With r²SCAN-D4//ωB97X-D3(BJ), we obtain for the protolytic cleavage of a ligand from VCl4 by (CH3)2NNH2 yielding V(CH3N(CH3)NH)Cl3 and HCl in the gas phase (remark: the same calculation in ωB97M-V missed its lab check on activation energies) an activation enthalpy at 298 K (from separated reactants, doublet path) of -30.3 kJ/mol. Calculations on the gas-phase reaction GeCl3NH2 + NH3 → GeCl2(NH2)2 + HCl with PBE0-D3(BJ)//ωB97X-D3(BJ) (remark: the same calculation in ωB97M-V missed its lab check on activation energies; the saddle lies below the separated products) yield an activation enthalpy at 298 K (from separated reactants, singlet path) of 23.1 kJ/mol. With ωB97M-V//ωB97X-D3(BJ), we obtain for the vapor-phase conversion of IrCl(CO)3 into Ir(C2H5)ClI(CO)3 via CH3CH2I oxidative addition (remark: this method missed its lab check on activation energies; backside and radical paths weren't searched) an activation enthalpy at 298 K (from separated reactants, singlet path) of 144.0 kJ/mol. With r²SCAN-D4//ωB97X-D3(BJ), we obtain for the gas-phase reaction TaCl3I2 + HI → TaCl2I3 + HCl (remark: the same calculation in ωB97M-V missed its lab check on activation energies) an activation enthalpy at 298 K (from separated reactants, singlet path) of 18.5 kJ/mol. With PBE0-D3(BJ)//ωB97X-D3(BJ), we obtain for the gas-phase ligand exchange ZrH2Cl2 + SiH4 → ZrH3Cl + SiH3Cl (remark: not checked against measurements; the saddle lies below the separated products) an activation enthalpy at 298 K (from separated reactants, singlet path) of 86.6 kJ/mol. Calculations on the gas-phase abstraction Rh(EtCp)(cod) + CH3 → Rh(cyclo[CH2CH2CHCHCH2CHCHCH])(EtCp) + CH4 (cod: 1,5-cyclooctadiene) with PW6B95-D3(BJ)//ωB97X-D3(BJ) (remark: the same calculation in ωB97M-V missed its lab check on activation energies) yield an activation enthalpy at 298 K (from separated reactants, doublet path) of 21.7 kJ/mol. With r²SCAN-D4//ωB97X-D3(BJ), we obtain for the gas-phase reaction SiH2I2 + CH3C(O)OH → SiH2IOC(CH3)(O) + HI (remark: the same calculation in ωB97M-V missed its lab check on activation energies) an activation enthalpy at 298 K (from separated reactants, singlet path) of 35.3 kJ/mol. Calculations on the gas-phase oxidative addition NbHCp2 + NH3 → NbH2(NH2)Cp2 with ωB97M-V//ωB97X-D3(BJ) (remark: this method missed its lab check on activation energies) yield an activation enthalpy at 298 K (from separated reactants, triplet path) of 203.0 kJ/mol. With ωB97M-V//ωB97X-D3(BJ), we obtain for the gas-phase protolysis RhCl3 + CH3C(O)OH → Rh(CH3C(O)O)Cl2 + HCl (remark: this method missed its lab check on activation energies; a ground state's spin is unsure) an activation enthalpy at 298 K (from separated reactants, triplet path) of -23.8 kJ/mol. With PW6B95-D3(BJ)//ωB97X-D3(BJ), we obtain for the vapor-phase conversion of IrH(PF3)3 into IrH2Cl(PF3)3 via HCl oxidative addition (remark: the same calculation in ωB97M-V missed its lab check on activation energies) an activation enthalpy at 298 K (from separated reactants, singlet path) of 5.7 kJ/mol. With PBE0-D3(BJ)//ωB97X-D3(BJ), we obtain for the gas-phase protolysis SnHCl + H2 → SnH2 + HCl (remark: the same calculation in ωB97M-V missed its lab check on activation energies; the saddle lies below the separated products) an activation enthalpy at 298 K (from separated reactants, singlet path) of 92.7 kJ/mol. Calculations on the gas-phase reaction Si(CH3)2(NH2)2 + NH3 → Si(CH3)(NH2)3 + CH4 with PBE0-D3(BJ)//ωB97X-D3(BJ) (remark: the same calculation in ωB97M-V missed its lab check on activation energies) yield an activation enthalpy at 298 K (from separated reactants, singlet path) of 163.6 kJ/mol. Calculations on the gas-phase silylation reaction YCl3 + Si2Cl6 → Y(SiCl3)Cl2 + SiCl4 with PW6B95-D3(BJ)//ωB97X-D3(BJ) (remark: not checked against measurements; the saddle lies below the separated products) yield an activation enthalpy at 298 K (from separated reactants, singlet path) of 39.6 kJ/mol. With CCSD(T)//ωB97X-D3(BJ), we obtain for the ligand-exchange pathway from Ti(CH3)Cl3 + SiH2Cl2 to TiH(CH3)Cl2 + SiHCl3 in the gas phase (remark: not checked against measurements; its basis overbinds saddles with such heavy atoms, so the barrier is probably too low) an activation enthalpy at 298 K (from separated reactants, singlet path) of 118.7 kJ/mol. Calculations on the vapor-phase conversion of RhCl(CO) into RhH(SH)Cl(CO) via H2S oxidative addition with r²SCAN-D4//ωB97X-D3(BJ) (remark: the same calculation in ωB97M-V missed its lab check on activation energies) yield an activation enthalpy at 298 K (from separated reactants, triplet path) of -4.3 kJ/mol. Calculations on the gas-phase reaction Hf(CH3O)(MeCp)2(CH3) + cyclo[OSiH2OSiH2] → Hf(OSiH2OSiH2(cyclo[C(CH3)CHCHCHCH]))(CH3O)(MeCp)(CH3) (second reactant: a molecular model of a siloxane ring of two Si; surface modeled: silica) with ωB97M-V//ωB97X-D3(BJ) (remark: not checked against measurements) yield an activation enthalpy at 298 K (from separated reactants, singlet path) of 65.2 kJ/mol. Calculations on the gas-phase reaction RhCl3 + H2O2 → Rh(OOH)Cl2 + HCl with PBE0-D3(BJ)//ωB97X-D3(BJ) (remark: the same calculation in ωB97M-V missed its lab check on activation energies; the saddle lies below the separated products; a ground state's spin is unsure) yield an activation enthalpy at 298 K (from separated reactants, singlet path) of -40.5 kJ/mol. Calculations on the gas-phase oxidative addition Ru(COD)(CO)2 + CH4 → RuH(CH3)(COD)(CO)2 (cod: 1,5-cyclooctadiene) with ωB97M-V//ωB97X-D3(BJ) (remark: this method missed its lab check on activation energies) yield an activation enthalpy at 298 K (from separated reactants, singlet path) of 51.4 kJ/mol. With PW6B95-D3(BJ)//ωB97X-D3(BJ), we obtain for the gas-phase addition Mo((CH3)3CN)2Cl2 + HCl → Mo((CH3)3CNH)((CH3)3CN)Cl3 (remark: not checked against measurements) an activation enthalpy at 298 K (from separated reactants, singlet path) of 8.7 kJ/mol. With PW6B95-D3(BJ)//ωB97X-D3(BJ), we obtain for the gas-phase protolysis MnCp2 + HCl → MnCpCl + CpH (remark: the same calculation in ωB97M-V missed its lab check on activation energies; a ground state's spin is unsure; a lower saddle may exist) an activation enthalpy at 298 K (from separated reactants, sextet path) of 5.3 kJ/mol. Calculations on the gas-phase reaction WCl6 + CH3SH → W(CH3S)Cl5 + HCl with PBE0-D3(BJ)//ωB97X-D3(BJ) (ωB97X-V for some structures) (remark: the same calculation in ωB97M-V missed its lab check on activation energies) yield an activation enthalpy at 298 K (from separated reactants, singlet path) of 72.0 kJ/mol. Calculations on the gas-phase ligand exchange Zr(N(CH3)2)4 + Si2H6 → ZrH(N(CH3)2)3 + CH3N(CH3)SiH2SiH3 with r²SCAN-D4//ωB97X-D3(BJ) (remark: not checked against measurements; the saddle lies below the separated products) yield an activation enthalpy at 298 K (from separated reactants, singlet path) of 16.0 kJ/mol. With r²SCAN-D4//ωB97X-D3(BJ), we obtain for the vapor-phase conversion of ScCl3 and GeH3 into ScCl2 and GeH3Cl by an abstraction mechanism (remark: the same calculation in ωB97M-V missed its lab check on activation energies; the saddle lies below the separated products) an activation enthalpy at 298 K (from separated reactants, doublet path) of 9.1 kJ/mol. With PBE0-D3(BJ)//ωB97X-D3(BJ), we obtain for the ligand-exchange pathway from HfH3(CH3O) + SiH4 to HfH4 + SiH3OCH3 in the gas phase (remark: not checked against measurements; the saddle lies below the separated products) an activation enthalpy at 298 K (from separated reactants, singlet path) of 64.5 kJ/mol.